bond scission of adsorbed BN(CH₃)₂ that gives N(CH₃)₂* and B* on molybdenum (111) by RPBE//rev-vdW-DF2 => activation barrier from the adsorbed reactant 0.99 eV
the reaction Ru(PhEt)(chd)* → Ru(PhEt)* + chd* on Ru(0001) precovered with 1.3 PhEt per nm², 1.59 nm² cell, PhEt: ethylbenzene, chd: 1,3-cyclohexadiene by optB88-vdW//rev-vdW-DF2 (remark: the same calculation in rev-vdW-DF2 missed its lab check on clean surfaces' barriers; the path may rise further; only an estimate, as no saddle converged) => activation barrier from the adsorbed reactant 0.91 eV
bond scission of adsorbed CH₂CCHCH that gives CH₂CCHC* and H* on iridium (111) by RPBE//rev-vdW-DF2 => activation barrier from the adsorbed reactant 0.52 eV
surface reaction CH₃CHC(ads) → CH₂CHC(ads) + H(ads) on C49-TiSi₂(021) with Si termination (lattice parameters a < c < b) by rev-vdW-DF2 (remark: this method missed its lab check) => activation barrier from the adsorbed reactant 0.93 eV